First-principles data

compound; functional; remark; reaction energy with each species adsorbed separately [eV]
the reaction HN(CH3)2* → CH3NHCH2* + H* on Ru(10-11); RPBE//rev-vdW-DF2; not checked against measurements; -0.20
elementary step CH3CO* + * → CH3* + CO* on Mo(110); optB88-vdW//rev-vdW-DF2; not checked against measurements; 0.05